Calculated properties

| Formula | Space group | Case | Theory | Ionization potential [eV] |
|---|---|---|---|---|
| Mn₃Cs₂S₄(001) | Ibam | - | r2SCAN meta-GGA | 1.92 |
| La2GdO4 | P-3m1 | (0001) surface | r2SCAN meta-GGA | 3.93 |